Computed values

When CdS (110) [F-43m] on top of InGaO3 (11-20) [P63/mmc] is calculated with r2SCAN+rVV10, the work of separation W_sep is 0.928 J/m2, the smallest cross-interface atomic separation is 2.24 Å and the dipole-induced potential shift at the interface is 1.06 eV.
When CsS (101) [Immm] on top of InAs (110) [F-43m] is calculated with r2SCAN+rVV10, the work of separation W_sep is 0.510 J/m2, the smallest cross-interface atomic separation is 2.65 Å and the dipole-induced potential shift at the interface is -3.21 eV.
When MgSiAs2 (110) [I-42d] on top of SrZnO2 (101) [Pnma] is calculated with r2SCAN+rVV10, the work of separation W_sep is 0.808 J/m2, the smallest cross-interface atomic separation is 1.97 Å and the dipole-induced potential shift at the interface is 1.55 eV.
When Pnma HfSi(110) on P-4m2 InGaP2(001) [zincblende (100)] is calculated with r2SCAN+rVV10 (remark: this method failed a lab check: work of separation), the work of separation W_sep is 1.78 J/m2.